bare Pt(111), surface Pt atom (bonded to 9 Pt, and to C and O of the adsorbate; 0.4 Å above the adsorbate-free surface's top heavy atom) beside the adsorbed product of the step OMe* → O* + CH3* (earlier: OMe is adsorbed alone), coverage 0.94 per nm² by r²SCAN on r²SCAN+rVV10 geometries (remark: the program warned about the relaxation's electronic state; the product may have lower forms) -> Bader charge of Pt (ground state) 0.29 e, Bader charge of Pt (with the core hole, counting its charge) 0.27 e
titanium diboride (space group P6/mmm, #191), additional atom of platinum, B-site kick-out, with the displaced B kept in the cell by r2SCAN -> Bader charge of Pt -1.65 e, magnetic moment of Pt 0 μB, relaxation volume 26.7 Å³, shortest Pt-B distance 1.98 Å, shortest Pt-Ti distance 2.49 Å